Computed values

formula & symmetry & case & functional & remark & smallest-magnitude principal value of the ⁶¹Ni hyperfine tensor [MHz] & intermediate-magnitude principal value of the ⁶¹Ni hyperfine tensor [MHz] & largest-magnitude principal value of the ⁶¹Ni hyperfine tensor [MHz] & core spin-polarization part of the ⁶¹Ni Fermi contact interaction [MHz] \\
\hline
rutile tin dioxide & P4$_{2}$/mnm, No. 136 & Ni$_{\mathrm{Sn}}$ center, charge +1, spin 1/2, about C2v symmetry, nucleus: Ni with 6 O at 1.85 to 1.93 Å, part of the defect, 1.93 Å from the atom with the most spin & HSE & transition-metal guests' couplings missed their lab check & 12.9 & 13.2 & 18.0 & -2.04 \\